Formula	Space group	System	Functional	Result
orthorhombic Li(NH₃)BH₄	Pnma, No. 62	substitutional carbon on the nitrogen site (C_N)	r²SCAN+rVV10 with HSE06 band edges	(+1/0) charge transition level above the VBM 3.70 eV; (+1/0) charge transition level below the CBM 3.68 eV; (0/-1) charge transition level above the VBM 5.18 eV; (0/-1) charge transition level below the CBM 2.20 eV
La(CN2)Cl	P21/m	N vacancy, site 2e at 0.57 0.25 0.84	r²SCAN with HSE06 band edges	(+1/0) charge transition level above the VBM 3.67 eV; (+1/0) charge transition level below the CBM 0.99 eV